## amorphous In-Ga oxide (In:Ga = 3:1), O atom (bonded to 3 In and 1 Ga; 3.30 Å from the defect) at an O vacancy holding two H (charge +2; as one H on metal and a hydroxyl; the missing O was bonded to 3 In and 1 Ga; nearest metals In at 2.1 Å, Ga at 2.2 Å, In at 2.2 Å, In at 2.5 Å and In at 3.4 Å)
HSE06 on r2SCAN geometries results
remark: such values missed their lab check; a learned potential made the glass
nuclear quadrupole coupling constant C_Q of ¹⁷O: -3.24 MHz

## monoclinic gallium oxide, point defect Te_O, charge +1, spin 1/2, on the O site with 3 Ga at a mean 1.91 Å, about Cs symmetry, nucleus: Ga with 6 O at 1.94 to 2.10 Å, 4.37 Å from the atom with the most spin, mean of 2 alike
DD-PBE0 on HSE06 geometries results
remark: this charge is never the stable one
nuclear quadrupole coupling constant (NQCC) of gallium-69: 11.6 MHz
spin-up minus spin-down electron count in the atom's Voronoi cell: 0.004 electrons